Computed values

formula	system	method	remark	result
gaseous PtCl(CO)2⁺	singlet, cation of: dicarbonylchloroplatinum	ωB97X-D3(BJ)	-	ZPE correction 0.499 eV; lowest harmonic vibrational wavenumber 70 cm-1; highest harmonic vibrational frequency 2336 cm-1
the aqueous cleavage of the Si-O bond of Si(OSiH3)2(CH3)-OSiH3 (a cluster model of a low-k organosilicate) by H3PO4 with H3O⁺	3 further explicit waters, etchant at 1 mol/L, its parts already together, direct path with no adduct	PBE0-D3(BJ)/SMD//B3LYP-D4	this method missed its lab check	free energy of the pre-reaction complex with respect to the isolated reactants at 25 °C 23.2 kJ/mol; G(TS) − G(separated reactants) at 25 °C for forming Si-O, breaking Si-O and transferring 2 H 71.5 kJ/mol; product-complex free energy at 25 °C, referenced to the free reactants 21.8 kJ/mol
S at the coincidence interface of Cu(111) with Ta-terminated rock-salt TaN(111)	one solute atom per 0.72 nm², matched at 13:9 surface cells, rotated by 13.9°, TaN strained by -2.3% and -2.3%	PBEsol	not checked against measurements; an idealized interface, with no sites tried inside the TaN; the partner has distorted	minimum segregation energy over all sites, relative to a substitutional site in bulk Cu (negative if bound) -1.11 eV
5-layer stack of BN in Ab Ca Ab Bc Cb stacking	sites lettered from the bottom, anions in capitals	rev-vdW-DF2	not checked against measurements	interlayer gap d between layers 1 and 2 from the bottom, measured between facing atomic planes 3.269 Å; interlayer gap d between layers 2 and 3 from the bottom, measured between facing atomic planes 3.258 Å; interlayer gap d between layers 3 and 4 from the bottom, measured between facing atomic planes 3.262 Å; interlayer gap d between layers 4 and 5 from the bottom, measured between facing atomic planes 3.289 Å
substitutional Sn atom in the top layer of Ta(110)	-	rev-vdW-DF2	this method missed its lab check on pure metals	formation energy of substitutional Sn on the Ta site (relative to bulk solid α-Sn and Ta) -1.44 eV; segregation energy E_seg with respect to the same type of site at a depth of 4.6 Å (negative if this site is favoured) -1.27 eV
a free-standing (112) film of 8 cation layers cut from tetragonal (P42/nmc) Hf0.5Zr0.5O2	indexed on a 3.6 × 3.6 × 5.2 Å cell, Hf and Zr in alternate planes, at +3% biaxial strain, bare	one-shot HSE06 on r²SCAN+rVV10 orbitals and geometries	not checked against measurements	energy of the bulk counterpart under the same strain above the strain-free bulk P21/c phase 168.6 meV per cation
reaction Al(CH3)(Cp)* → Al(Cp)* + CH3* on Al/Ni-terminated NiAl(110)	-	harmonic transition-state theory on optB88-vdW//rev-vdW-DF2	the same calculation in rev-vdW-DF2 missed its lab check on barriers	decadic logarithm of the forward rate coefficient in s⁻¹ at 200 °C 8.1; decadic logarithm of the forward rate coefficient in s⁻¹ at 300 °C 8.8; decadic logarithm of the forward rate coefficient in s⁻¹ at 400 °C 9.2; log₁₀(k_−1/s⁻¹), reverse step, per site with θ = 1 for each reacting adsorbate, T = 300 °C 10.3
single Cu atom adsorbed on a pseudomorphic Ag bilayer on Mo(110)	-	transition-state theory on RPBE with r²SCAN+rVV10's prefactor	not checked against measurements; the added element's arrangement is assumed; the prefactor is assumed, and may be tenfold off	Γex per path for adatom exchange with a surface atom at 25 °C 770000 s⁻¹; Γex per path for adatom exchange with a surface atom at 100 °C 1.6e+07 s⁻¹; Γex per path for adatom exchange with a surface atom at 250 °C 5.3e+08 s⁻¹; Γex per path for adatom exchange with a surface atom at 400 °C 3.7e+09 s⁻¹
H_i defect in amorphous In-Zn oxide, cation ratio In:Zn = 1:2	156-atom sample no. 2, Fermi level at the conduction band minimum, against ½H2	HISS	a learned potential made the glass; not checked against measurements; corrected for the glass's own relaxation	formation energy at the most stable site in charge state +1 -1.19 eV
one Pd atom on free-standing graphene with a single C vacancy	where it lands, in a periodic sheet of 71 atoms	r²SCAN+rVV10	-	work function on the side with the atom 3.84 eV
side-chain bond scission in cyclo[C(C(C)(CH3))CHCHC(CH2)CHCH]* to form cyclo[C(C(C)(CH2))CHCHC(CH2)CHCH]* and H* on Ru(0001)	-	harmonic transition-state theory on optB88-vdW//rev-vdW-DF2	the same calculation in rev-vdW-DF2 missed its lab check on barriers	decadic logarithm of the forward rate coefficient in s⁻¹ at 200 °C 5.0; decadic logarithm of the forward rate coefficient in s⁻¹ at 300 °C 6.4; decadic logarithm of the forward rate coefficient in s⁻¹ at 400 °C 7.3; log₁₀(k_−1/s⁻¹), reverse step, per site with θ = 1 for each reacting adsorbate, T = 300 °C 6.9
clean Ag(111)	etch step HCl(g) → Cl (on 3 Ag) + H (on 3 Ag) (HCl breaking its H-Cl bond), 1.15 nm² cell	rev-vdW-DF2//r²SCAN+rVV10	not checked against measurements	adsorption energy before reaction (negative if bound) -0.17 eV; product energy with respect to the separated reactants -0.58 eV